Calculated properties

* TiO2 (space group Imma), under +3% of biaxial strain in the (100) plane: PBE0 calculated width of the largest electronic gap close to EF 4.491 eV, calculated HOMO-LUMO energy gap ΔEHL 4.491 eV; vs experimental value: unstrained TiO2 (phase not stated): band gap = 3.3 eV
* monoclinic PtNiGeSi (space group Pm), neutral Ni_Ge defect (8-fold site), supercell of 32 atoms: DFT-r2SCAN density of states N(E) averaged over approximately EF ± 0.4 eV 0.348 states/eV per atom
* orthorhombic CdMnS₂ (cadmium manganese sulfide) (space group Pmn2₁): DFT-PBE atomic volume 24.0 Å³ per atom
* tetragonal TiHfCN (space group I4̄m2), vanadium at the Ti position, 1 in every 8 substituted: DFT-PBEsol density of states N(E) averaged over approximately EF ± 0.4 eV 0.301 states/eV per atom